DFT results

rev-vdW-DF2//r2SCAN+rVV10 predicts that the reaction PH2* + H* → PH* + H2(g) (elimination from an adsorbed fragment; the group's H leaves with the other site's H) at two bonded surface atoms (Ge-PH2 and Ge-H) on otherwise H-terminated Si(110) (lateral cell size 1.25 nm²) (remark: not checked against measurements) has an energy of reaction to the separated products at the best site found of 1.40 eV.
r²SCAN predicts that InSb (F-43m) with Sn replacing 6.25% of the In atoms (9.0×10²⁰ cm⁻³) (ordered array of charge-neutral dopants, undoped lattice constants from r2SCAN+rVV10) (remark: the same calculation in HSE06 missed its lab check) has a Δm*_opt/m*_opt due to SOC (rigid-band undoped host, same electron count) of 1 %.
HSE06 on r2SCAN geometries predicts that an O atom (bonded to 3 In at 2.13 to 2.16 Å) in amorphous In-Ga oxide (In:Ga = 1:1) (defect-free, quenched sample 5) (remark: such values missed their lab check; a learned potential made the glass) has an oxygen-17 quadrupolar coupling C_Q of 2.71 MHz.
optB88-vdW//rev-vdW-DF2 predicts that CCHCHCC* dissociation into CHCHC* + C2* on ScSi(010) with a mixed Sc/Si termination (c < a < b) (remark: not checked against measurements) has a ΔE of reaction with adsorbates at infinite separation of -0.23 eV.
transition-state theory on ωB97M(2)//PBE0-D3(BJ) predicts that the gas-phase reaction FeCp2 + HF → FeCpF + CpH (remark: not checked against measurements; far from the other functionals; the products need a change of spin; the barrier from the reactants' complex may be much higher) has a log10(k_obs/s⁻¹) under pseudo-first-order conditions, 100 Pa co-reactant, 200 °C of -28.0, a log10(k_obs/s⁻¹) under pseudo-first-order conditions, 100 Pa co-reactant, 300 °C of -22.2 and a log10(k_obs/s⁻¹) under pseudo-first-order conditions, 100 Pa co-reactant, 400 °C of -18.2.
HISS predicts that a C dangling bond (backed by three Si) with added S near the interface of SiO2 on the polar faces of 4H-SiC (1.0 Å into the 4H-SiC from interface 2, the C face, (000-1), of 4H-SiC against SiO2) (remark: one site in one model; shallow levels aren't counted; a lower structure may be missing) has a trap charge state in equilibrium with EF at Ev of 4H-SiC of 1 e and a defect charge state with the Fermi level at the conduction band edge of 4H-SiC of -1 e.
transition-state theory on RPBE//r2SCAN+rVV10 predicts that the reaction O-AlEt2* + H2O → O-AlEt(OH)* + C2H6 (co-reactant's ligand exchange; following O-H* + AlEt3 → O-AlEt2* + C2H6; the grafted Al is bonded to one O and one OH of the surface) on amorphous Ta2O5 with 4.7 OH/nm² (lateral cell area of 1.27 nm²) (remark: r2SCAN+rVV10 missed its lab check on barriers; a lower path may exist; one patch of a glass that a learned potential made) has a log10 of the gas-surface reaction rate in s⁻¹ per free site at a reactant gas pressure of 1 Torr and 100 °C of -6.4, a log10 of the gas-surface reaction rate in s⁻¹ per free site at a reactant gas pressure of 1 Torr and 200 °C of -4.6, a log10 of the gas-surface reaction rate in s⁻¹ per free site at a reactant gas pressure of 1 Torr and 300 °C of -3.5, a log10 of the gas-surface reaction rate in s⁻¹ per free site at a reactant gas pressure of 1 Torr and 400 °C of -2.6 and a common logarithm of the rate constant in s⁻¹ for the adsorbed reactant to cross the barrier at 100 °C of 2.4.
r²SCAN gives an In atom (bonded to 5 O at 2.08 to 2.20 Å) in In-Zn-O in the amorphous phase (In:Zn at. ratio 1:2) (melt-quench model no. 6, without defects) (remark: such values missed their lab check, which had only other elements; a learned potential made the glass; the sign means little, as η is near 1) a quadrupole coupling constant C_Q of ¹¹⁵In of 179 MHz and a quadrupolar asymmetry of 0.91.
RPBE//rev-vdW-DF2 predicts that the reaction RhO(MeCp)* → RhO* + (MeCp)* on Rh(100) (remark: a bond is so stretched that an adsorbate may be little more than its pieces) has an ETS − EIS, with the adsorbed reactant as initial state of 0.69 eV.
LAK on r2SCAN geometries gives an O atom (bonded to 3 Ga; 3.08 Å from the defect) at an O vacancy with one H 2.2 Å away (charge -1; as H on metal; the missing O was bonded to 3 Ga; the metals nearest to the vacant site are Ga at 1.5 Å, Ga at 1.6 Å, Ga at 2.2 Å, In at 3.2 Å and Ga at 3.4 Å) in amorphous In-Ga oxide (In:Ga = 1:5) (remark: such values missed their lab check; a learned potential made the glass; metals trap two of the electrons, and in HSE06 such forms are almost never as stable as charge +1) an oxygen-17 quadrupolar coupling C_Q of 4.75 MHz.
HSE gives the tungsten–hydrogen complex (W_Hf–H_i) in ordered Hf0.5Zr0.5O2 (Pc, No. 7) (polar orthorhombic phase, Hf and Zr in alternate (001) planes, charge -2, spin 1/2, about C1 symmetry, nucleus: O with 2 Zr at 2.03 to 2.15 Å and 1 Hf at 2.12 Å, 3.25 Å from the atom with the most spin) a ¹⁷O principal hyperfine coupling constant (smallest in magnitude) of -4.82 MHz, an intermediate-magnitude principal value of the ¹⁷O hyperfine tensor of -4.84 MHz, a principal component of A(¹⁷O) with the largest absolute value of -9.40 MHz and a core-polarisation term of the isotropic ¹⁷O HFCC of 0.92 MHz.
LAK on r2SCAN geometries gives a Ga atom (bonded to 4 O; 3.19 Å from the defect) at interstitial H (charge -1; as H on metal; nearest metals Ga at 1.6 Å, Zn at 2.6 Å, Ga at 2.8 Å, Zn at 2.9 Å and In at 3.0 Å) in amorphous 1:2:1 indium-gallium-zinc oxide (remark: such values missed their lab check; a learned potential made the glass; usually not the lowest form at this charge; includes a lasting rearrangement of the glass) a ⁷¹Ga quadrupolar coupling constant C_Q of 26.6 MHz.
LAK on r2SCAN geometries predicts that an O atom (bonded to 1 In and 2 Ga; 3.90 Å from the defect) at interstitial H (charge +1; as a hydroxyl; nearest metals Ga at 2.4 Å, Zn at 2.5 Å, Ga at 2.7 Å, Zn at 2.8 Å and In at 2.9 Å) in amorphous In-Ga-Zn oxide (In:Ga:Zn = 1:1:2) (remark: such values missed their lab check; a learned potential made the glass) has an oxygen-17 quadrupolar coupling C_Q of 5.92 MHz.
r2SCAN+rVV10 gives the reaction O-H* + O-PO(OMe)2* → (O)2PO(OMe)* + MeOH (later ligand exchange; following O-H* + PO(OMe)3 → O-PO(OMe)2* + MeOH; the grafted P is bonded to one O of the surface) on amorphous SiO2 with 4.1 OH per nm² (1.45 nm² cell) (remark: one patch of a glass that a learned potential made) a lower bound on the magnitude of the unstable-mode frequency at the transition state of 808 cm-1.
HSE06-D3(BJ)//r2SCAN+rVV10 gives the reaction AlCl3(g) → AlCl2* + Cl* (dissociative adsorption; AlCl2 goes to the N rest atom and Cl to the Al adatom) at an adatom and the nearest rest atom (bare Al and bare N) on clean AlN(000-1) (2×2) Al-adatom surface (lateral cell size 1.00 nm²) (remark: r2SCAN+rVV10 missed its lab check on barriers) a ΔE‡ relative to the adsorbed reactants of 0.55 eV, a saddle-point energy relative to the reactant asymptote of -5.20 eV and a ΔE‡_rev of 1.36 eV.
HSE gives aluminum-site zinc in alpha-Al2O3 (R-3c, No. 167) (M_tot = 2 μ_B at q = +1, M_tot = 1 μ_B at q = 0) a total mass-weighted distortion ΔQ (+1/0) of 0.99 amu^½ Å and a largest single-atom relaxation between charge states +1 and 0 of 0.08 Å.